At the GGA-PBEsol level, NaPrS₂ [No. 166] shows a magnetic moment per atom of 0.50 μB/atom. At the r²SCAN level, the neutral v_Y defect in Ge₂RhYZn [No. 119] (25 atoms per supercell) shows an average nearest-neighbor outward relaxation at the defect site of -0.004 Å and a greatest distance moved by any host atom of 0.069 Å. According to GGA-PBEsol, the neutral Nb_W defect in NbW [No. 129] (32 atoms per supercell) has a density of electronic states g(E) within roughly 0.4 eV on either side of the Fermi level of 0.681 states/eV per atom. According to GGA-PBEsol, AsCdIn₂P₃Sn [No. 8] has a K0 of 63 GPa. At the GAM level, the Ba₄CuIrZn₂(112̄0) surface [No. 187] (6.6 Å thick film) shows a calculated energy band gap of 0.00 eV. At the HSE level, the NNbO₂Sr(100) surface [No. 108] (5.5 Å thick film) shows an ionization potential (IP) of 5.06 eV. According to GGA-PBEsol, Co6Pd [P-3m1] has a K0 of 236 GPa. According to r²SCAN, the (110) surface of YHfCu4 [P4/mmm] (9.4 Å film) has a surface energy σ of 1.30 J m⁻². At the HSE level, LaY2O4I [P4/mmm] shows a lattice constant a of 4.012 Å, a c-axis length of 9.511 Å, a density ρ of 5.506 g/cm^3, a mean NN distance of 2.412 Å and an average nearest-neighbor distance around Y (CN = 4) of 2.179 Å. According to TM, a neutral O interstitial in IrRh8 [I4/mmm] (27-atom cell, Ir-rich) (remark: doubtful: it includes the strain energy of another functional's geometry) has a defect formation enthalpy ΔHf of 2.05 eV. According to SevenNet-0+D3(BJ) (machine-learned potential), Sb₆Se₂Te₇ [No. 8] has a volume per atom of 30.3 Å^3/atom. According to HSE, the CaGe₂PtZn(100) surface [No. 119] (6.2 Å thick film) has a work function Φ of 3.99 eV. At the HSE level, the Pt_Au defect in AuGa [No. 62] (1 out of 16) shows a ΔE_sub of -1.34 eV. At the r²SCAN level, AgAuCl₆Fr₂ [No. 139] shows an average electron effective mass of 0.50 m0. According to AM05, In substituting for Nb in NbRh [P4/mmm] (25% In) has a density of electronic states g(E) within roughly 0.4 eV on either side of the Fermi level of 0.776 states/eV per atom. According to HSE, Au substituting for Ru in Ru2B3 [P63/mmc] (1 in 16) has a ΔE_sub of 4.57 eV. At the r²SCAN level, the AgMnSnTe₃(001) surface [No. 11] (9.3 Å thick film) shows a work function Φ of 4.92 eV. According to DFT-LDA, As₄Ca₅P₄ [No. 12] has a calculated Eg (direct) of 0.936 eV. According to GGA-PBEsol, AlFeIrNb [No. 216] has a density of electronic states g(E) within roughly 0.4 eV on either side of the Fermi level of 0.550 states/eV per atom, a spin polarization near the Fermi level of 70.96 % and a largest local spin magnetic moment μ_spin of 1.049 Bohr magnetons. At the AM05 level, the Sb_Ti defect in osbornite (NTi) (1 out of 27) (remark: doubtful: it includes the strain energy of another functional's geometry) shows a ΔE_sub of 7.54 eV. At the PET-OMat-S (machine-learned potential) level, GeNiO₄Zn [No. 63] (remark: not the ground state) shows a VRH shear modulus G of 54.81 GPa, a Hill Young's modulus EH of 144.9 GPa and a ν (Hill average) of 0.322. According to r²SCAN, the (001) surface of NiB [Cmcm] (5.9 Å film) has a work function Φ of 5.22 eV. According to r²SCAN, Ni₄Pd₃Pt [No. 139] has a lattice constant a of 3.813 Å, a c-axis length of 14.26 Å, a density ρ of 12.00 g/cm^3, a mean NN distance of 2.606 Å and an average nearest-neighbor distance around Pt (CN = 12) of 2.637 Å. At the PET-MAD-S 1.6 (machine-learned potential) level, the Ca_Sr defect (12-fold site) in Sn₂Sr₃Zn₂ [No. 12] (1 out of 15) shows a ΔE_sub of 0.20 eV.